First-principles data

With MVS, we obtain for the (11-20) facet of YScSb2 (yttrium scandium antimonide) (P-3m1, no. 164) (12.6 Å thick film) a work function of 4.27 eV.